Calculated properties

1. CdMg2Sb2 (P-3m1, no. 164): HSE06 computed E_gap 0.00 eV
2. W2Ta2HfC5 (R-3m, no. 166): r2SCAN net spin moment 0.00 μB per atom
3. MoNbZrB7 (R-3m, no. 166): PBE mass density 6.36 g cm⁻³, energy relative to competing phases 29 meV atom⁻¹, cohesion energy 6.95 eV per atom, electronic density of states at the Fermi level N(EF) 0.24 per eV per atom
4. VLiF5 (C2/c, no. 15): r²SCAN+U formation energy from the elements -3.08 eV per atom
5. BiPb2Ba (I4/mmm, no. 139): r2SCAN mass density 8.95 g cm⁻³, energy relative to competing phases 32 meV atom⁻¹, cohesion energy 3.01 eV per atom, electronic density of states at the Fermi level N(EF) 0.40 per eV per atom
6. Mn4Ti7O16 (P-1): r²SCAN+U+rVV10 formation energy from the elements -2.88 eV per atom
7. TlAuSe (Pmma): r²SCAN+rVV10 mean atomic volume 27.2 A^3/atom
8. Br2Cl5I (P1, no. 1): HSE06+D3 net spin moment 0.00 μB per atom
9. HfAg2Cs2Te4 (C222, no. 21): r²SCAN+rVV10 net spin moment 0.00 μB per atom
10. RhNi2CoCa2 (C2/m, no. 12): r2SCAN net spin moment 0.37 μB per atom
11. SrMgI4 (P2/m): HSE06+D3 computed E_gap 3.90 eV
12. GdSeO3Cl (Pnma, no. 62): r2SCAN mean atomic volume 19.2 A^3/atom
13. CuO (P42/mmc): r2SCAN computed min. direct gap 0.83 eV
14. Ga6Fe6Ti (P6/mmm, no. 191): r2SCAN maximum local magnetic moment 2.53 Bohr magnetons, magnetisation μ0M 0.88 T, absolute spin polarisation at the Fermi level 6 %, energy advantage of parallel spin alignment over the best alternative arrangement 6 meV per magnetic atom
15. KCuH2 (I-42d): r2SCAN mass density 3.26 g cm⁻³, energy relative to competing phases 48 meV atom⁻¹, cohesion energy 2.50 eV per atom
16. AgTiF6 (C2): r²SCAN+U computed E_gap 0.62 eV
17. EuCl2 (Pnma): r²SCAN+U, with Eu²⁺ and U = 5 eV bottom of the unoccupied 4f states (r2SCAN+U) 12.1 eV, position of the highest occupied 4f level (r2SCAN+U) 1.7 eV
18. TaYCa2O6 (P21/c, no. 14): PBE formation energy from the elements -3.19 eV per atom
19. V2OF3 (Cmcm): r2SCAN mass density 4.20 g cm⁻³, energy relative to competing phases 16 meV atom⁻¹, cohesion energy 5.46 eV per atom, electronic density of states at the Fermi level N(EF) 0.08 per eV per atom
20. infinite-layer CuCaO2: r2SCAN mean atomic volume 11.6 A^3/atom
21. V2Co2SrO8 (I41cd, no. 110): r²SCAN+U net spin moment 0.00 μB per atom
22. KTe4 (R-3, no. 148): HSE06 computed min. direct gap 0.70 eV
23. SnSrRa (Pnma, no. 62): r2SCAN net spin moment 0.00 μB per atom
24. VO (Cmcm, no. 63): r²SCAN+U computed min. direct gap 2.54 eV
25. LiCrH2 (C2/m): r2SCAN formation energy from the elements -0.14 eV per atom
26. Cs2LiYSb2 (P-4m2): r2SCAN mean atomic volume 39.1 A^3/atom
27. Ni5CoFeMn (Pmmm, no. 47): r2SCAN maximum local magnetic moment 3.46 Bohr magnetons, magnetisation μ0M 1.52 T, absolute spin polarisation at the Fermi level 34 %, energy advantage of parallel spin alignment over the best alternative arrangement 79 meV per magnetic atom
28. MnCa2Cl6 (C2/m, no. 12): r²SCAN+U computed E_gap 4.43 eV
29. Mg3Fe3O10B2 (P2/m, no. 10): r2SCAN mean atomic volume 9.6 A^3/atom
30. PtMnO4 (Fdd2, no. 43): r²SCAN+U net spin moment 0.00 μB per atom
31. Ba4Sb2O (I4mm, no. 107): r²SCAN+rVV10 net spin moment 0.00 μB per atom
32. CsNO3 (R3m, no. 160): r²SCAN+rVV10 net spin moment 0.00 μB per atom